{"compound": "InSbS4", "space_group": "Imma", "method": "r2SCAN", "E_above_hull [meV/atom]": 73, "E_coh [eV per atom]": 3.17, "ρ [g/cm^3]": 4.20, "SOC-corrected formation energy [eV per atom]": -0.375}
{"compound": "K2MnF5·H2O", "space_group": "P2_1/m", "method": "HSE06", "calculated direct gap E_g^dir [eV]": 4.01}
{"compound": "TaNbBeB", "space_group": "Amm2", "method": "r2SCAN", "real part of the dielectric function at 633 nm": 5.9, "dielectric loss factor ε″ at 633 nm wavelength": 20}
{"compound": "HfTa2Mn9", "space_group": "R-3m", "method": "r2SCAN", "magnetic moment [μB/atom]": 0.00}
{"compound": "LiThNS", "space_group": "P4/nmm", "method": "r2SCAN", "V_zz(S) [×10²¹ V/m²]": -1.22, "η of the EFG at S": 0.00, "magnitude of C_Q(S) [MHz]": 2.04, "highest-frequency S NQR line [MHz]": 1.02}
{"compound": "Y10Al3Bi3", "space_group": "P-62m", "method": "r2SCAN", "magnetic moment [μB/atom]": 0.04}
{"compound": "Ca2MgPd4P3", "space_group": "P-4m2", "method": "r2SCAN", "formation energy from the elements [eV per atom]": -0.87}
{"compound": "ordered TlBr0.8Cl0.2", "space_group": "Immm", "method": "r2SCAN+rVV10", "m_e* [m_e]": 0.34}
{"compound": "BaZnAlF7", "space_group": "P2_1/c", "method": "r2SCAN shifted to the HSE06 gap", "long-wavelength limit of the optical refractive index n_∞": 1.48, "ε_inf": 2.19, "index of refraction at 589 nm": 1.49, "long-wavelength refractive-index anisotropy": 0.013, "birefringence at 589 nm": 0.013, "Abbe number": 110}
{"compound": "Y2NiZn3", "space_group": "Pmm2", "method": "r2SCAN", "density of electronic states at ε_F [per eV per atom]": 0.70}
{"compound": "ordered Rb0.4Na0.6Br", "space_group": "C2/m", "method": "r2SCAN+SOC", "valence-band spin splitting [meV]": 0.00, "linear-in-k valence-band spin-splitting parameter [eV Å]": 0.00, "spin splitting Δ_CB [meV]": 0.00, "linear spin-splitting coefficient of the conduction band [eV Å]": 0.00}
{"compound": "ZrCo5P2", "space_group": "Immm", "method": "r2SCAN", "mean Zr Bader volume [Å^3]": 13.0, "mean Co Bader volume [Å^3]": 10.9, "mean P Bader volume [Å^3]": 13.1}
{"compound": "Fr4ZrSe4", "space_group": "I-42m", "method": "r2SCAN+rVV10", "volume per atom [Å³ per atom]": 43.9}
{"compound": "Cs3ScF6", "space_group": "P21/c", "method": "r2SCAN+SOC", "valence-band spin splitting [meV]": 0.00, "linear-in-k valence-band spin-splitting parameter [eV Å]": 0.00, "spin splitting Δ_CB [meV]": 0.00, "linear spin-splitting coefficient of the conduction band [eV Å]": 0.00}
{"compound": "Cs2PbS2", "space_group": "P2_1/c", "method": "r2SCAN+rVV10 shifted to the HSE06 gap", "refractive index along the b axis at 589 nm": 2.25, "refractive index n_c at 589 nm": 2.28, "n(589 nm) for E ⊥ bc": 2.41}
{"compound": "TaRh3Al2", "space_group": "P4/mmm", "method": "r2SCAN", "V_zz(Ta) [×10²¹ V/m²]": -3.41, "η of the EFG at Ta": 0.00, "magnitude of C_Q(Ta) [MHz]": 262, "highest-frequency Ta NQR line [MHz]": 56.1, "V_zz(Al) [×10²¹ V/m²]": -0.13, "η of the EFG at Al": 0.00}